Calculations on Sn2CaSe3 [P-3m1] with DFT-HSE06 yield a calculated E_gap of 0.63 eV.